Calculated properties

GGA-PBEsol predicts that Ag incorporated on the Ca sublattice in CaMgSc$_4$O$_8$ (space group R3m) (1 out of 4) has an energy of substitution of 6.54 eV.
HSE gives the (11-20) facet of CsKCd$_2$P$_2$ (space group P-3m1) (4.4 Å thick) a VBM depth below vacuum of 2.59 eV.
optB88-vdW predicts that a neutral Sr vacancy defect in Sr$_3$Nb$_4$O$_{12}$ (space group Im-3) (38-atom supercell, referenced to the pure elements) (remark: doubtful: it includes the strain energy of another functional's geometry) has a formation enthalpy of 4.58 eV.
r²SCAN predicts that Co$_2$TeO$_3$Cl$_2$ (space group P2$_1$/m) has a magnetic moment of 0.75 μB per atom.
OFR2 predicts that BaSe2O5 (space group C2/c) has an effective mass of electrons of 1.23 m_e.
GGA-PBEsol predicts that neutral antisite Mo on the Ti sublattice in Zr$_2$TiMoC$_4$ (space group R3m) (32-site supercell) has a mean density of states in a window of roughly ±0.4 eV centred on E$_F$ of 0.275 states/eV per atom.
HSE predicts that the (10-10) facet of Ti$_3$ZnN (space group P6$_3$/mmc) (9.8 Å thick) has a mean density of states in a window of roughly ±0.2 eV centred on E$_F$ of 0.480 states/eV per atom.
WC predicts that the (10-10) facet of HfMoAs (space group P-62m) (18.3 Å thick) has a WF of 3.73 eV.